| formula | case | theory | remark | E_mix (reference: PtPdSe2S2 and PtPdSe2Te2 sheets of the same type) [meV per atom] |
|---|---|---|---|---|
| PtPdSe2TeS | 2D sheet | MS2 | doubtful: it includes the strain energy of another functional's geometry | 8.535 |
| ordered PtPdSe2Te1.5S0.5 | 2D sheet | MS2 | doubtful: it includes the strain energy of another functional's geometry | 6.050 |